r2SCAN meta-GGA gives Sc2Hf3N4 (space group P-3m1) (remark: without LO-TO splitting) a maximum zone-center phonon frequency (no LO-TO splitting) of 583 cm-1.
r2SCAN meta-GGA gives zircon-type NbBO$_4$ (remark: without LO-TO splitting) a maximum zone-center phonon frequency (no LO-TO splitting) of 986 cm-1.
r²SCAN+U predicts that PbMn(SO$_4$)$_2$ (space group #96) (remark: without LO-TO splitting) has a maximum zone-center phonon frequency (no LO-TO splitting) of 1187 cm-1.
r2SCAN meta-GGA gives MgZnRhO$_4$ (space group #74) (remark: has imaginary modes; without LO-TO splitting) a maximum zone-center phonon frequency (no LO-TO splitting) of 657 cm-1.